## monoclinic ScCoTiSi2 [C2/m, No. 12], (010)-oriented surface, thickness t = 3.9 Å
HSE03 results
remark: doubtful: it includes the strain energy of another functional's geometry
surface energy: 2.25 J m⁻²